GGA-PBEsol gives Ti2CdN2 [P4mm] (external pressure of 10 GPa) an average DOS within approximately ±0.2 eV of the Fermi level of 0.432 states/eV per atom.